Computed values

| Crystal | Symmetry | Method | Remark | ΔEf [eV/atom] | experimental value |
|---|---|---|---|---|---|
| monoclinic Ba₄AsSbBr₂ | P2/m, No. 10 | r²SCAN+D4 | doubtful: it includes the strain energy of another functional's geometry | -1.90 | - |
| orthorhombic Zr₂CaTeO₈ | Cmmm, No. 65 | GGA-PBEsol | - | -2.63 | - |
| orthorhombic PbPt₃Ti₃Si₂ | Imm2, No. 44 | AM05 | doubtful: it includes the strain energy of another functional's geometry | -0.79 | - |
| orthorhombic Y₂SSe₂ | Immm, No. 71 | GGA-PBEsol | - | -1.95 | - |
| Zn2HgSbI3 | Pm | r²SCAN+SOC | - | -0.50 | - |
| Ga2Al2Bi3Sb | C2 | PET-MAD-S 1.6 (machine-learned potential) | - | -0.07 | - |
| monoclinic Ga₂Si₂O₇ | C2/m, No. 12 | TM | - | -2.42 | - |
| La3ZnN | P4/mmm | LDA | - | -0.78 | - |
| monoclinic Sc₂Cu₂SO₃ | Cm, No. 8 | r²SCAN | - | -2.25 | - |
| orthorhombic InLaOTe₂ | Aem2, No. 39 | GAM | doubtful: it includes the strain energy of another functional's geometry | -1.26 | - |
| tetragonal SnCu₂BeS₄ | I4̄, No. 82 | LDA | - | -0.64 | - |
| tetragonal Pb₂ZrBaO₆ | P4mm, No. 99 | GGA-PBEsol | - | -2.12 | - |
| rhombohedral YNa₂CsCl₆ | R3, No. 146 | GGA-PBEsol | - | -2.11 | - |
| Ca2Fe2OS2F2 | I4/mmm | LDA | doubtful: it includes the strain energy of another functional's geometry | -2.19 | - |
| tetragonal Sr₃BN₃ | P4/mmm, No. 123 | rev-vdW-DF2 | doubtful: it includes the strain energy of another functional's geometry | -1.08 | - |
| Li2ThGeSe4 | P2/m | r²SCAN+SOC | - | -1.31 | - |
| Cs4Ag2TaNbSe8 | F222 | LDA | doubtful: it includes the strain energy of another functional's geometry | -0.94 | - |
| Co4Al3Sn | P4/mmm | r²SCAN | - | -0.28 | - |
| cubic Ir₆Hf₂C | Fm3̄m, No. 225 | vdW-DF-cx | doubtful: it includes the strain energy of another functional's geometry | -0.67 | - |
| cubic GaNi₄Zr | F4̄3m, No. 216 | GGA-PBEsol | - | -0.46 | - |
| orthorhombic MgSi₂O₅ | Cmcm, No. 63 | r²SCAN+rVV10 | - | -2.87 | - |
| monoclinic Zn₃PbTeSSe₂ | Cm, No. 8 | GGA-PBEsol | - | -0.48 | - |
| InAlGa2P2Bi2 | Amm2 | optB86b-vdW | doubtful: it includes the strain energy of another functional's geometry | -0.06 | - |
| chalcopyrite CdSiAs2 | I-42d | LDA | - | -0.10 | formation enthalpy -74.5 kJ/mol |
| cubic GaRh₇ | Fm3̄m, No. 225 | GGA-PBEsol | - | -0.17 | - |
| tetragonal ZnLaSi | P4/nmm, No. 129 | r²SCAN | - | -0.35 | - |
| monoclinic ordered Sr₀.₅Ca₀.₅Ag₂S₂ | C2/m, No. 12 | r²SCAN | - | -1.06 | - |
| orthorhombic Ga₄CO₄ | Cmc2₁, No. 36 | r²SCAN | - | -1.52 | - |
| Ti3WN2 | Imm2 | mBEEF | doubtful: it includes the strain energy of another functional's geometry | -1.04 | - |
| cubic IrZrLiSi | F4̄3m, No. 216 | RPA@r²SCAN | - | -0.81 | - |
| orthorhombic WTaHf₂C₄ | Cmmm, No. 65 | r²SCAN | - | -0.72 | - |
| triclinic TiCu₂BaO₃Se | P1, No. 1 | GGA-PBEsol | - | -1.77 | - |